crystal  space group  system  theory  remark  result
Ba7Al10  R-3m  -  r2SCAN+rVV10  -  density of electronic states g(E) within roughly 0.4 eV on either side of the Fermi level 0.429 states/eV per atom
intermetallic Ta<sub>5</sub>Pt  Cmmm  -  MGGAC  -  density of electronic states g(E) within roughly 0.4 eV on either side of the Fermi level 0.791 states/eV per atom
intermetallic Mn<sub>2</sub>FeGa  P4/mmm  neutral point defect Mn<sub>Ga</sub>, 32-atom simulation cell  PBEsol  doubtful  density of electronic states g(E) within roughly 0.4 eV on either side of the Fermi level 0.950 states/eV per atom; spin polarisation in the vicinity of the Fermi level 9.94 %; total spin moment m<sub>s</sub> of the cell 42.29 Bohr magnetons; largest local magnetic moment (spin contribution) 2.185 Bohr magnetons
iron aluminum germanide (FeAlGe)  I4mm  point defect Sb<sub>Ge</sub>, on 1 of 9 sublattice sites  LDA  -  density of electronic states g(E) within roughly 0.4 eV on either side of the Fermi level 0.420 states/eV per atom; spin polarisation in the vicinity of the Fermi level -1.39 %; total spin moment m<sub>s</sub> of the cell 9.596 Bohr magnetons; largest local magnetic moment (spin contribution) 1.201 Bohr magnetons
intermetallic Ca<sub>4</sub>Pd<sub>2</sub>Au  R-3m  -  r²SCAN  -  density of electronic states g(E) within roughly 0.4 eV on either side of the Fermi level 0.489 states/eV per atom
Sn4Si4C5Ge3  P1  neutral Si vacancy (site 1 of 4), 32-atom cell  HSE06  -  density of electronic states g(E) within roughly 0.4 eV on either side of the Fermi level 0.109 states/eV per atom
Ti4Pt3  R-3  Mo substituting for Ti (site 2 of 3), 1 in 16  r²SCAN  -  density of electronic states g(E) within roughly 0.4 eV on either side of the Fermi level 0.854 states/eV per atom
potassium iron arsenide (KFeAs)  P4/nmm  -  r²SCAN  -  density of electronic states g(E) within roughly 0.4 eV on either side of the Fermi level 0.741 states/eV per atom; spin polarisation in the vicinity of the Fermi level -14.30 %; largest local magnetic moment (spin contribution) 1.977 Bohr magnetons
intermetallic HfFe<sub>2</sub>Al  P4/mmm  -  TPSS  -  density of electronic states g(E) within roughly 0.4 eV on either side of the Fermi level 0.924 states/eV per atom; spin polarisation in the vicinity of the Fermi level -46.57 %; largest local magnetic moment (spin contribution) 0.454 Bohr magnetons
TiMoSeTe<sub>3</sub>  P-1  neutral point defect Cu<sub>i</sub>, 24-atom simulation cell  HSE06  doubtful: the average over energy may be far from the value at the Fermi level itself, and can even change the other way  density of electronic states g(E) within roughly 0.4 eV on either side of the Fermi level 0.287 states/eV per atom
intermetallic Y<sub>3</sub>Pd<sub>2</sub>Zn  P4/mmm  -  r2SCAN+rVV10  -  density of electronic states g(E) within roughly 0.4 eV on either side of the Fermi level 0.635 states/eV per atom
calcium lanthanum copper silicide (Ca<sub>2</sub>LaCu<sub>4</sub>Si<sub>4</sub>)  Immm  neutral point defect V<sub>Cu</sub> (4-fold site), 33-atom simulation cell  HSE06  -  density of electronic states g(E) within roughly 0.4 eV on either side of the Fermi level 0.358 states/eV per atom
Sc2TiZnN  P4/mmm  neutral N interstitial, 30-atom cell  HSE06  -  density of electronic states g(E) within roughly 0.4 eV on either side of the Fermi level 0.324 states/eV per atom
Sc<sub>2</sub>Fe<sub>3</sub>RuC<sub>2</sub>P<sub>2</sub>  Cm  -  r²SCAN  -  density of electronic states g(E) within roughly 0.4 eV on either side of the Fermi level 0.499 states/eV per atom; enthalpy of mixing ΔH<sub>mix</sub> from the Cmcm end members ScFe<sub>2</sub>CP and ScRu<sub>2</sub>CP 11.87 meV per atom
intermetallic Fe<sub>7</sub>Rh  Im-3m  neutral point defect V<sub>Fe</sub> (next to 6 Fe and 2 Rh), 32-atom simulation cell  r²SCAN  -  density of electronic states g(E) within roughly 0.4 eV on either side of the Fermi level 0.616 states/eV per atom; spin polarisation in the vicinity of the Fermi level -57.18 %; total spin moment m<sub>s</sub> of the cell 78.48 Bohr magnetons; largest local magnetic moment (spin contribution) 3.045 Bohr magnetons
Ti6CN5  P-3m1  P substituting for N (site 3 of 3), 1 in 20  PBEsol  -  density of electronic states g(E) within roughly 0.4 eV on either side of the Fermi level 0.371 states/eV per atom
Pt4Zn3Al  C2/m  -  PBEsol  doubtful  density of electronic states g(E) within roughly 0.4 eV on either side of the Fermi level 0.193 states/eV per atom
Ge<sub>2</sub>SbSe<sub>3</sub>  P2<sub>1</sub>/m  -  r2SCAN+rVV10  -  density of electronic states g(E) within roughly 0.4 eV on either side of the Fermi level 0.204 states/eV per atom
intermetallic TaCo<sub>2</sub>Cu  Fm-3m  point defect Sc<sub>Ta</sub>, on 1 of 8 sublattice sites  PBEsol  doubtful: the average over energy may be far from the value at the Fermi level itself, and can even change the other way  density of electronic states g(E) within roughly 0.4 eV on either side of the Fermi level 0.748 states/eV per atom
CaY2Cu2Al7  C2/m  neutral Al vacancy (7-fold site), 36-atom cell  PBEsol  -  density of electronic states g(E) within roughly 0.4 eV on either side of the Fermi level 0.462 states/eV per atom
Rh2AgGa2  P4/mbm  neutral Rh-on-Ag antisite, 30-atom cell  r²SCAN  -  density of electronic states g(E) within roughly 0.4 eV on either side of the Fermi level 0.418 states/eV per atom
Hf2Ge  I4/mcm  Sc substituting for Hf, 1 in 16  r2SCAN+SOC  -  density of electronic states g(E) within roughly 0.4 eV on either side of the Fermi level 0.455 states/eV per atom
hafnium nickel germanide (HfNiGe<sub>2</sub>)  P4/nmm  neutral point defect Hf<sub>Ni</sub>, 32-atom simulation cell  PBEsol  -  density of electronic states g(E) within roughly 0.4 eV on either side of the Fermi level 0.514 states/eV per atom
intermetallic TiNiCuZn  F-43m  point defect Cd<sub>Cu</sub>, on 1 of 8 sublattice sites  MVS  -  density of electronic states g(E) within roughly 0.4 eV on either side of the Fermi level 0.684 states/eV per atom